DFT results

DD-PBE0 on r2SCAN geometries predicts that an extra Au atom in fluorosilicate glass (SiOF) with 7% F (charge +1, Fermi level at mid-gap, mean over cells' lowest sites) (remark: not checked against measurements; the glass is a bond-switching model) has an insertion energy relative to an isolated Au atom of -0.52 eV. DFT-r2SCAN predicts that an O atom (bonded to 4 In; 3.38 Å from the defect) at interstitial H (charge +1; as a hydroxyl; nearest metals In at 2.4 Å, In at 2.6 Å, In at 2.7 Å, In at 2.8 Å and In at 3.1 Å) in amorphous phase of In-Ga-Zn-O with 10:1:1 cation stoichiometry (remark: not checked against measurements; a learned potential made the glass; without the cell's charged background, about 0.2 eV higher per unit of positive charge; with the core hole its sign may differ) has an O 1s binding energy shift in the initial-state approximation, relative to the O mean in the pristine film of 0.04 eV and an initial-state chemical shift of the O 1s XPS binding energy from the same atom's defect-free value of 0.02 eV. PBEsol on HSE06 geometries gives Sr at the Ga position (SrGa) in beta-gallium sesquioxide (charge +1, spin 1, on the Ga site with 6 O at a mean 2.00 Å, about Cs symmetry, nucleus: Ga with 4 O at 1.81 to 1.89 Å, 1.89 Å from the atom with the most spin, mean of 2 alike) (remark: a lower, rearranged state exists; the isotropic part lacks core polarization) a ⁶⁹Ga isotropic hyperfine coupling of -25.4 MHz and a dipolar hyperfine coupling T(⁶⁹Ga) (A∥ = A_iso + 2T) of 0.67 MHz. r2SCAN on r2SCAN+rVV10 geometries predicts that a surface N atom (bonded to H and 2 Si; 0.4 Å below the adsorbate-free surface's top heavy atom; one of 2 alike) beside reacted SiH2(NHtBu)2 (split into C8H19N2Si (on N and Si), H (on Si) and 2 × H (on N)) on β-Si₃N₄ (0001) surface without adsorbates (areal coverage of 0.67 per square nanometer) (remark: the surface is metastable, as it has a lower form; other products may be lower) has a ground-state Bader charge of N of -2.00 e, a Bader charge on core-ionised N, counting the hole's positive charge of -1.62 e and a spread of the N 1s initial-state shifts across like atoms (highest minus lowest) of 0.19 eV.